Q: What does RPBE give for ScSi2VO8 [I-4m2]?
A: The mean electron mass is 2.61 electron masses.

Task: estimate the DFT-PBEsol result for ordered LiCl0.8Br0.2 [Immm] (at 2.5 GPa).
Answer: volume 15.9 Å³ per atom

Task: estimate the PET-OMat-S (machine-learned potential) result for xenotime-type scandium phosphate (+0.5% biaxial strain in the (001) plane).
Answer: energy relative to the unstrained cell 0.372 meV/atom and mean in-plane stress, positive in tension 1.091 GPa

Q: What does rev-vdW-DF2 give for CaF2-type cobalt disilicide (+1.6% biaxial strain in the (001) plane, other dimensions held) (remark: without LO-TO splitting)?
A: The top optical phonon is 317 cm⁻¹.

Q: What does DFT-r2SCAN give for Li7TaAs4 [C2/c]?
A: The volume is 18.5 Å³ per atom.

Task: estimate the SCAN result for SrAg4PBi [R3m] (remark: doubtful: it includes the strain energy of another functional's geometry).
Answer: energy of formation -0.25 eV per atom

Task: estimate the DFT (LDA) result for Ge2Y2Te5 [P-3m1].
Answer: hole mass (harmonic mean over directions) 0.583 m_e

Q: What does DFT-PBEsol give for ordered Hf0.2Zr0.8N [Immm]?
A: The density of states within about 0.2 eV of the Fermi level is 0.302 states/eV per atom.

Q: What does DFT-PBEsol give for Pb3SnRu2O9 [P4/mmm]?
A: The density of states within about 0.4 eV of the Fermi level is 0.386 states/eV per atom, the spin polarisation near the Fermi level is -15.31 % and the largest spin moment on one atom is 1.205 μB.

Q: What does DFT-PBE give for ordered Hf0.25Zr0.75O2 [P-4m2] (+2.4% uniaxial strain along [110])?
A: The energy relative to the unstrained cell is 7.785 meV/atom and the uniaxial stress, positive in tension is 9.217 GPa.

Task: estimate the MACE-MPA-0 (machine-learned potential) result for Al4AsPS3 [P-6m2].
Answer: volume 19.6 Å³ per atom

Task: estimate the DFT-PBE result for a sheet of Zr4SSe7 (-1.5% biaxial strain in its plane).
Answer: energy relative to the unstrained cell 4.751 meV/atom and mean in-plane stress, positive in tension -1.266 N/m

Q: What does DFT (LDA) give for Fe2PtMn9 [P4/mmm]?
A: The lattice constant a is 3.479 Å, the lattice constant c is 10.32 Å, the density is 10.65 g/cm³, the mean distance to the nearest neighbour is 2.405 Å, the shortest distance from Fe to its first shell of neighbours is 2.386 Å and the longest distance from Fe to its first shell of neighbours is 2.460 Å.

Q: What does DFT-r2SCAN give for ordered NiGe0.5Si0.5 [Pmm2] (+2% uniaxial strain along [100], other dimensions held)?
A: The density of states within about 0.2 eV of the Fermi level is 0.292 states/eV per atom and the mean Fermi velocity is 6.134 10⁵ m/s.

Q: What does DFT-PBE give for ZrMoS5 [I4mm]?
A: The density of states within about 0.2 eV of the Fermi level is 0.530 states/eV per atom.

Q: What does GFN1-xTB (tight binding) give for WNbS2Se2 [P3m1]?
A: The density of states within about 0.2 eV of the Fermi level is 0.769 states/eV per atom.

Q: What does MACE-MPA-0 (machine-learned potential) give for Au4InSb [F-43m]?
A: The shear modulus (Hill average) is 8.20 GPa, the Young's modulus (Hill average) is 23.84 GPa, the elastic constant C11 is 86.75 GPa, the elastic constant C12 is 83.27 GPa, the elastic constant C44 is 19.77 GPa and the Poisson's ratio (Hill average) is 0.453.

Q: What does DFT-PBEsol give for WNbO4 [Cmmm]?
A: The longest distance from O to its first shell of neighbours is 2.068 Å.

Task: estimate the DFT-PBEsol result for BaCo2As2 [I4/mmm] (+4.5% biaxial strain in the (001) plane).
Answer: volume 19.2 Å³ per atom

Q: What does DFT-PBEsol give for cubic lanthanum scandate?
A: The density is 5.888 g/cm³, the mean distance to the nearest neighbour is 2.181 Å, the lattice constant a is 4.029 Å and the mean distance from the Sc site to its 6 nearest neighbours is 2.014 Å.
In the lab, LaScO3 (perovskite, Pnma) shows a density of 5.786 g/cm³ (from unit-cell volume).

Task: estimate the DFT-PBE result for Ti2Ga [P63/mmc].
Answer: density of states within about 0.2 eV of the Fermi level 1.107 states/eV per atom

Task: estimate the DFT-PBE result for cubic sodium selenoantimonate [I-43m] (-1.2% biaxial strain in the (001) plane).
Answer: density 3.954 g/cm³, mean distance to the nearest neighbour 2.733 Å, shortest distance from Sb to its first shell of neighbours 2.519 Å, longest distance from Sb to its first shell of neighbours 2.519 Å and strain normal to the (001) plane 1.114 %

Q: What does MACE-MPA-0 (machine-learned potential) give for delta-molybdenum mononitride [P6_3mc] (-3% uniaxial strain along [0001])?
A: The energy relative to the unstrained cell is 16.29 meV/atom and the uniaxial stress, positive in tension is -16.51 GPa.

Q: What does DFT-r2SCAN give for WTiV2O8 [Pm] (+3.6% shear strain between [010] and [001])?
A: The density of states within about 0.4 eV of the Fermi level is 0.297 states/eV per atom, the spin polarisation near the Fermi level is 80.01 % and the largest spin moment on one atom is 1.636 μB.